Computed values

When BaMgIrGa2 [P4/mmm] is calculated with r²SCAN, the C11 is 209 GPa, the C12 is 18.0 GPa, the C13 is 14.4 GPa, the C33 is 160 GPa, the C44 is 21.7 GPa and the C66 is 27.3 GPa.
When monoclinic Pd-Au-Ga compound PdAu2Ga2 [C2/m, No. 12] is calculated with r²SCAN, the C46 is 11.0 GPa.